## HgCd₃S₂Se₂ (P3m1, trigonal)
MACE-MPA-0 (machine-learned potential) results
stiffness matrix element C44: 11.96 GPa
Voigt-Reuss-Hill Poisson ratio ν_VRH: 0.353
longitudinal wave speed cL in a polycrystal: 3.353 km s⁻¹
speed of sound (shear waves, polycrystal): 1.598 km s⁻¹
ΘD (elastic): 175.3 K

## Ta₂NbC₃ (P6̄m2, hexagonal)
PET-OMAD-S (machine-learned potential) results
B0: 267 GPa

## CsIn₄Se₃ (P4/mmm, tetragonal)
PBEsol results
remark: doubtful: it includes the strain energy of another functional's geometry
enthalpy of formation: -0.30 eV per atom

## MgHf₂O₅ (Cmcm, orthorhombic)
PBEsol results
largest Mg–ligand distance in the first coordination shell: 2.263 angstrom

## CaCO₃ (calcium carbonate) (Pnma, orthorhombic), (010) biaxial strain, ε = +1%
PBE results
remark: doubtful
directional harmonic mean hole mass ⟨1/mh*⟩⁻¹: 2.907 m_0

## HfSi (hafnium monosilicide) (Cmmm, orthorhombic), using the TiSi cell parameters
PBE results
DOS near EF (about ±0.2 eV): 0.321 states/eV per atom
avg. Fermi velocity vF: 6.756 10⁵ m/s

## ZrO2 (Pbcn)
PBE results
directional harmonic mean hole mass ⟨1/mh*⟩⁻¹: 2.424 m_0

## ScTaSbP (P6̄m2, hexagonal), uniaxial [11̄00] strain of +2.4%, laterally clamped
PET-OMat-S (machine-learned potential) results
ΔE vs. the undeformed cell: 4.943 meV/atom
uniaxial stress (tension positive): 3.216 GPa

## ordered Cd₀.₂₅Mg₀.₇₅O (Amm2, orthorhombic)
PBEsol results
lattice parameter along the a axis: 3.326 angstrom
cell parameter along the b axis: 7.904 angstrom
c: 8.222 angstrom
ρ_calc: 3.831 g/cm3
mean NN distance: 1.990 angstrom

## In3GaTe4 (I422)
LDA results
remark: doubtful: it includes the strain energy of another functional's geometry
enthalpy of formation: -0.16 eV per atom

## CuZnPCl, 2D sheet
PBE results
remark: doubtful
work function φ: 5.12 eV

## eta-AuSn4 (Ccce), +1% biaxial strain in the (001) plane
revTPSS results
DOS near EF (about ±0.2 eV): 0.454 states/eV per atom
ΔE vs. the undeformed cell: 1.625 meV/atom
mean in-plane normal stress in the tension-positive convention: 1.016 GPa